First-principles data

Calculations on Al₂VTi [#139] with r²SCAN+D3(BJ)-ATM yield a mean atomic volume of 14.8 Å³ per atom. With PET-OMAD-S (machine-learned potential), we obtain for SnPt₅ [#65] a mean atomic volume of 15.7 Å³ per atom. Calculations on Al₄Co₆WTi [#47] with r2SCAN yield a mean atomic volume of 12.1 Å³ per atom. Calculations on Ni₂LaBaAs₂ [#164] with r2SCAN yield a mean atomic volume of 22.2 Å³ per atom. Calculations on Zn₂Hg₂CdS₅ [#8] with PET-OMat-S (machine-learned potential) yield a mean atomic volume of 23.9 Å³ per atom. With r2SCAN, we obtain for Ag₅Pd₂La₄ [#10] a mean atomic volume of 25.0 Å³ per atom. Calculations on La2BiTe [I41/amd] with optPBE-vdW yield a mean atomic volume of 35.9 Å³ per atom. With r2SCAN, we obtain for Al₄CuPtCaSr [#6] a mean atomic volume of 20.8 Å³ per atom. Calculations on LiNbO3-type zinc metastannate [#161] with SevenNet-l3i5+D3(BJ) (machine-learned potential) yield a mean atomic volume of 11.5 Å³ per atom. Calculations on VTiO₄ [#109] with r2SCAN yield a mean atomic volume of 10.2 Å³ per atom. Calculations on Pd₅YMgAs₂ [#123] with MACE-MPA-0 (machine-learned potential) yield a mean atomic volume of 17.2 Å³ per atom. Calculations on Cu₂LaAs₂ [#69] with MACE-MPA-0 (machine-learned potential) yield a mean atomic volume of 18.9 Å³ per atom.